| crystal | symmetry | case | functional | remark | result |
|---|---|---|---|---|---|
| H_i near the interface of Al0.25Ga0.75N grown pseudomorphically on GaN(0001) | - | 0.1 Å into the Al0.25Ga0.75N from interface 2, the N face, (000-1), of GaN against Al0.25Ga0.75N, bonded to 1 Ga + 1 N at charge +1, bonded to 1 Al + 2 Ga at charge -1 | TASK | one site in one model; shallow levels aren't counted | stable charge with the Fermi level at the VBM of GaN 1 e; stable charge with the Fermi level at the CBM of GaN -1 e |
| aqueous Si(OH)F2-CH2SiH3 + HF reaction (Si-C cleavage, SiC or SiCO cluster model) | - | 3 additional explicit H₂O, etchant at 1 mol L⁻¹, associative reaction path | PBE0-D3(BJ)/SMD//B3LYP-D4 | this method missed its lab check | Gibbs energy barrier at 25 °C (largest rise from the reactants or any minimum reached first) 144.9 kJ/mol; log10 of the Eyring rate per bond in s⁻¹ (25 °C, 1 mol/L of etchant) -12.6 |
| tetragonal rutile SnO2 | - | v_Sn–H_i, q = -3, point group C1, approximately Cs | RPBE at r²SCAN's lattice | further local modes may be missing | bond length H-O (at the defect) 0.986 Å; distance H···O (to the nearest acceptor that the defect's H faces) 2.281 Å |
| amorphous Ga2O3 | - | Ga atom (neighbours O at 1.85, 1.85, 1.92, 1.93 and 2.14 Å; nearest metal Ga at 2.93 Å; 4.98 Å from the defect) at an O vacancy holding one H (charge 0; as H on metal; the missing O was bonded to 3 Ga; nearest metals Ga at 1.7 Å, Ga at 1.8 Å, Ga at 1.9 Å, Ga at 3.3 Å and Ga at 3.3 Å) | DFT-r2SCAN | not checked against measurements; a learned potential made the glass; this method's Ga and In couplings were 30 to 70% too small in two measured radicals; the isotropic part lacks core polarization; this form is never the stable one in HSE06 | isotropic ⁶⁹Ga hyperfine coupling 67.8 MHz; principal ⁶⁹Ga hyperfine value (smallest in size) 66.1 MHz; principal ⁶⁹Ga hyperfine value (middle in size) 66.3 MHz; principal ⁶⁹Ga hyperfine value (largest in size) 71.2 MHz |
| adlayer of CoCp on Si-terminated CoSi2(111) | - | A = 1.12 nm² | RPBE//rev-vdW-DF2 | not checked against measurements | mean formation energy per adsorbate (0.9 per nm², against Co(s), CH4(g) and H2(g)) 5.32 eV; mean formation energy per adsorbate (1.8 per nm², against Co(s), CH4(g) and H2(g)) 5.52 eV; mean formation energy per adsorbate (2.7 per nm², against Co(s), CH4(g) and H2(g)) 5.68 eV; mean formation energy per adsorbate (3.6 per nm², against Co(s), CH4(g) and H2(g)) 6.55 eV |
| Sc-doped wurtzite GaN with Sc on 66.7% of cation sites | - | fully relaxed, single Sc32Ga16N48 SQS | r²SCAN+rVV10 | - | lattice constant a 3.549 Å; lattice constant c 4.637 Å |
| formation of EtCp_ads and H_ads from EtCpH_ads on the Mo(110) slab | - | EtCpH: 1-ethylcyclopentadiene | optB88-vdW//rev-vdW-DF2 | not checked against measurements | reaction energy (each species adsorbed separately) -0.66 eV |
| GaN (P63mc) at a doping level of 1.2×10²¹ cm⁻³ (2.78% substitution of Ga by Ge) | - | non-SOC calculation, ordered array of neutral impurities, host at its undoped r2SCAN lattice constants | LAK on r²SCAN geometries | the same calculation in HSE06 missed its lab check | Fermi level above the valence band edge 3.925 eV; rise of the absorption edge 1.409 eV; optical effective mass of the electrons 0.460 m_e; unscreened plasma energy 1.91 eV |
| bond scission of adsorbed W(CH2)(CH3)5 that gives W(CH3)5* and CH2* on Si-terminated WSi2(112) with the tetragonal crystal structure | - | - | rev-vdW-DF2 | this method puts whole depositions too far uphill; the surface itself rearranges | reaction energy (each species adsorbed separately) -0.53 eV |
| gas-phase ion-pair formation e⁻ + SiF2(NMe2) → SiF(NMe2)⁺ + F⁻ + e⁻ | - | - | B2GP-PLYP-D3(BJ)//ωB97X-D3(BJ) | not checked against measurements | thermochemical threshold energy at 0 K 9.89 eV |
| Si dangling bond back-bonded to two Si and one O near the SiO2/Si(001) interface | - | 1.2 Å into the Si from interface 1, total charge 0, reaction: Si• + NH3 → Si-NH2 + H | LC-ωPBE | one path at one site in one model; the released atom ends up bonded, not free; an end point may not be fully relaxed; more than one step, with one saddle converged; the path dips below its end; not checked against measurements | reverse barrier 0.57 eV |
| amorphous In-Ga-Zn oxide (In:Ga:Zn = 1:3:2) | - | O atom (bonded to 2 Ga and 1 Zn at 1.92 to 2.00 Å), defect-free, quenched sample 2 | DFT-r2SCAN | such values missed their lab check; a learned potential made the glass | quadrupole coupling C_Q of ¹⁷O 3.82 MHz; field-gradient asymmetry η 0.72 |
| TaF on the Al-terminated (110) surface of Al3Ta | - | - | optB88-vdW//rev-vdW-DF2 | the same calculation in rev-vdW-DF2 missed its lab check | formation energy (against Ta(s), HF(g) and H2(g)) -0.27 eV |
| AlN(10-10), with one NH2 on each top Al and one H on each top N | - | reaction N-AlMe2* + H → N-AlMe(CH2)* + H2 (hydrogen abstraction by a radical; following N-H* + AlMe3 → N-AlMe2* + CH4; the grafted Al is bonded to one N and one NH2 of the surface), 0.93 nm² cell | r²SCAN+rVV10 | - | highest occupied level of the slab (before the step, relative to vacuum) -5.53 eV; lowest unoccupied level of the slab (before the step, relative to vacuum) -1.35 eV; change in the cell's outward dipole (at the transition state, from the surface before the step) -0.11 e Å |
| Si vacancy with added 2 H near the interface of Si3N4 on Si(001) | - | distance from interface 1 into the Si: 3.8 Å | DFT-HSE06 | one site in one model; this method missed its lab check | transition level above valence band of Si (+2/+1) 0.06 eV; transition level above valence band of Si (+1/0) 0.46 eV; transition level above valence band of Si (0/-1) 0.83 eV |
| 4H-SiC | P63mc | Ni_i, most favourable atomic arrangement for each defect charge | DFT-HSE06 | not checked against measurements | transition level above the valence band top at a hydrostatic volume change of -1.5% (+2/+1) 0.415 eV; transition level above the valence band top at a hydrostatic volume change of +1.5% (+2/+1) 0.331 eV; transition level above the valence band top at -2% biaxial strain in the (001) plane (+2/+1) 0.311 eV; transition level above the valence band top at +2% biaxial strain in the (001) plane (+2/+1) 0.238 eV; transition level above the valence band top at -1% strain under uniaxial stress along [100] in the most favourable orientation (+2/+1) 0.300 eV; transition level above the valence band top at +1% strain under uniaxial stress along [100] in the most favourable orientation (+2/+1) 0.325 eV |
| P21/c HfO2 with 6.25% of the cations replaced by Ca, charge-balanced by O vacancies at 3.12% site concentration | - | in-plane cell vectors of the polar phase's (001) plane scaled by -2% biaxial strain, own orientation of lowest energy, one special quasi-random Hf30Ca2O62 cell | HSE06 on r²SCAN+rVV10 geometries | not checked against measurements | theoretical band gap (counting any defect levels) 5.1 eV |
| VSi2 | P6222 | off-center B on V's site | DFT-PBEsol | not checked against measurements | formation energy relative to that of B's most stable site (extreme V-rich limit, where a native defect costs no energy) 4.74 eV; formation energy relative to that of B's most stable site (extreme Si-rich limit, where a native defect costs no energy) 0.26 eV; formation energy relative to that of B's most stable site (chemical potentials midway between their two extremes) 2.08 eV |
| amorphous HfO2 bearing 6.7 OH groups per square nanometer | - | surface Hf atom (bonded to 6 O, and to N of the adsorbate; 3.2 Å below the adsorbate-free surface's top heavy atom) beside intact adsorbed HNMe2, at a coverage of 0.84/nm² | r²SCAN+rVV10 | one small patch, and a learned potential made the glass | shortest bond length Hf-O 2.02 Å; longest bond length Hf-O 2.26 Å; bond length Hf-N (to the adsorbate) 2.43 Å |
| HCl-mediated Si–N bond cleavage in the SiF3-NHSiH3 cluster model of SiN_x in water | - | associative route in 1 M pre-associated etchant with 3 extra explicit solvent waters | PBE0-D3(BJ)/SMD//B3LYP-D4 | this method missed its lab check; ωB97M-V's Si-N barriers are far below those from measured etch rates | Gibbs energy barrier at 25 °C (largest rise from the reactants or any minimum reached first, even off the path) 63.8 kJ/mol; log10 of the Eyring rate per bond in s⁻¹ (25 °C, 1 mol/L of preassociated etchant) 1.6 |
| IrSi | Pnma | C trapped at a vacancy of Si, C next to 4 Ir, including the vacancy's formation, C taken from CH4 with release of H2, removed Si referred to the pure element | DFT-r2SCAN | not checked against measurements | solution energy (without zero-point energy) 5.52 eV; solution energy (with zero-point energy) 4.95 eV |
| α-cristobalite SiO2(101) with 4.9 Si-H per nm² | - | etch step (*O)3SiH + HF(g) → (*O)3SiF + H2(g) (HF replacing H), 1.63 nm² cell | transition-state theory on rev-vdW-DF2//r²SCAN+rVV10 | r2SCAN+rVV10 missed its lab check on barriers | log10 of the rate of crossing the barrier in s⁻¹ (from the gas at 1 Torr, per free site, 25 °C) -16.6; log10 of the rate of crossing the barrier in s⁻¹ (from the gas at 1 Torr, per free site, 250 °C) -8.2; log10 of the rate of crossing the barrier in s⁻¹ (from the gas at 1 Torr, per free site, 600 °C) -3.7; log10 of the rate constant of crossing the barrier in s⁻¹ (from the adsorbed state, 25 °C) -11.5; log10 of the rate constant of crossing the barrier in s⁻¹ (from the adsorbed state, 250 °C) -1.3; log10 of the rate constant of crossing the barrier in s⁻¹ (from the adsorbed state, 600 °C) 4.0 |
| SrTiO3 | Pm-3m | cubic perovskite structure, in tension along [111], other stresses relaxed | DFT-r2SCAN | in r2SCAN the structure is unstable, or nearly so, even before it's strained; run without spin, though a magnetic state lies lower at the highest stress; on a k-mesh that may miss the band edges | theoretical band gap (at 0% tensile strain) 2.25 eV; theoretical band gap (at 1% tensile strain) 2.22 eV; theoretical band gap (at 2.5% tensile strain) 2.16 eV; theoretical band gap (at 5% tensile strain) 2.05 eV; theoretical band gap (at 7.5% tensile strain) 1.92 eV; theoretical band gap (at 10% tensile strain) 1.78 eV |
| ferroelectric LiTaO3 | R3c | H_O | r²SCAN with HSE06 band edges + a polaron self-interaction correction | such peaks were too low in GaN; this method missed its lab check on levels | emission peak if radiative (hole capture at charge 0) 3.88 eV |
| LaGaO3 in the ilmenite (FeTiO3-type) structure | - | R-3 symmetry, under stress-free conditions | r²SCAN+rVV10 | not checked against measurements; the ilmenite-type cell is probably only metastable; the ilmenite-type cell's phonons weren't tested | shortest lattice constant 5.453 Å; middle lattice constant 5.453 Å; longest lattice constant 15.195 Å; volume per formula unit 65.23 Å³; largest displacement from an ideal site 0.20 Å |
| CN* on Al/Ni-terminated NiAl(110) precovered with 10.7 O*/nm² | - | A = 0.94 nm² | RPBE//rev-vdW-DF2 | the same calculation in rev-vdW-DF2 missed its lab check on clean surfaces; the surface itself rearranges | formation energy (against CH4(g), NH3(g) and H2(g)) 3.22 eV; change in adsorption energy from the clean surface (positive if weaker) 0.25 eV |
| the aqueous oxidation of the Al-Sb bond of Al(OH)2(H2O)-SbH2 (a cluster model of AlSb) by Br2 | - | 3 further explicit waters, etchant at 1 mol/L, one-step oxidation | ωB97M-V/C-PCM//B3LYP-D4 | this method missed its lab check; the change with temperature is unreliable; the metal has fewer neighbors than in many solids, so may react far more easily than its film; the metal may hold too few waters; ωB97M-V's barriers on metals are below measured ones | log10 of the Eyring rate per bond in s⁻¹ (80 °C, 1 mol/L of etchant) 6.7 |
| a-InGaZnO4 (low density, 5.24 g/cc) | - | Zn atom (neighbours O at 1.87, 1.96 and 2.06 Å; H at 1.65 Å; nearest metal Ga at 2.76 Å; 1.65 Å from the defect) at an O vacancy holding one H (charge +1; as H on metal; the missing O was bonded to 2 In and 2 Zn; nearest metals Zn at 1.7 Å, In at 2.3 Å, Zn at 2.4 Å, In at 2.8 Å and Zn at 4.3 Å) | DFT-r2SCAN | not checked against measurements; a learned potential made the glass; includes a lasting rearrangement of the glass; without the cell's charged background, about 0.2 eV higher per unit of positive charge; with the core hole its sign may differ | initial-state Zn 1s binding-energy shift (relative to its element's mean in the defect-free film) 0.75 eV; initial-state Zn 1s binding-energy shift (relative to the same atom without the defect) -0.05 eV |
| electron-impact fragmentation of WClBr3 gas into the cation WBr3⁺ and the atomic anion Cl⁻ | - | - | CCSD(T)//ωB97X-D3(BJ) | not checked against measurements; a ground state's spin is unsure | thermochemical threshold energy at 0 K 8.26 eV |
| gas-phase dissociation Me2S → CH3SCH2 + H | - | parent molecule: dimethyl sulfide | CCSD(T)//ωB97X-D3(BJ) | not checked against measurements | bond dissociation energy at 0 K 3.97 eV |
| MgCl2 (bulk) | R-3m | etch reaction MgCl2(s) + NMe3(g) → MgCl2(NMe3)(g) | rev-vdW-DF2//r²SCAN+rVV10 | only r2SCAN+rVV10 has a lab check's verdict | overall reaction energy per atom removed 1.14 eV |
| non-crystalline Ga-Zn oxide of metal composition Ga:Zn = 5:1 | - | Ga atom (neighbours O at 1.86, 1.86, 1.88 and 1.89 Å; nearest metal Ga at 2.94 Å; 4.07 Å from the defect) at an O vacancy holding two H (charge +1; as one H on metal and a hydroxyl; the missing O was bonded to 3 Ga; nearest metals Ga at 1.8 Å, Ga at 1.9 Å, Ga at 2.3 Å, Zn at 2.8 Å and Ga at 3.0 Å) | DFT-r2SCAN | a learned potential made the glass; this form is never the stable one in HSE06 | net s spin on the atom (in its PAW sphere) 0.002 electrons; net p spin on the atom (in its PAW sphere) 0.000 electrons; net d spin on the atom (in its PAW sphere) 0.000 electrons |